With optB88-vdW//rev-vdW-DF2, we obtain for the reaction C2* → 2 C* on Si-terminated Mo5Si3(110) (remark: not checked against measurements) a reaction energy (each species adsorbed separately) of 0.00 eV. Calculations on the 1/2⟨110⟩ 60° dislocation in Ag (Fm-3m) (Burgers vector 1/2⟨110⟩, line along ⟨110⟩, glide plane (111), dipole array with cores 25 Å apart) with DFT (PBEsol) (remark: not checked against measurements) yield an excess volume per unit length of 2.4 Å³/Å. With B3LYP-D4/C-PCM, we obtain for transition state 1 in the aqueous-phase In–N scission of the InN model cluster InCl2(H2O)-NHIn(OH)2(H2O) by HCl (3 further explicit waters, etchant at 1 mol/L, its parts already together, a path on which the metal first binds the new group; at this point: In-Cl forms) a In-N distance (bond to the leaving group) of 2.198 Å, a magnitude of the imaginary frequency of 58 cm-1, a In-Cl distance (forming bond) of 3.191 Å and an angle between the forming bond and the bond to the leaving group of 76 degrees. With r²SCAN molecular dynamics, we obtain for the recoil ejection of H from the surface of GaN(10-10) with F on all top-layer Ga sites and H on all top-layer N sites, one atom per site (primary knock-on atom H, 0.65 Å deeper than the outermost atom, 1 H–N bond to the slab, directed along the normal toward vacuum, 0.99 nm² cell, 0 K) (remark: not checked against measurements) an outward kinetic energy left to the H once it has escaped (estimated after a recoil of 5.469 eV) of 0.13 eV and an outward kinetic energy left to the H once it has escaped (estimated after a recoil of 7.503 eV) of 2.25 eV.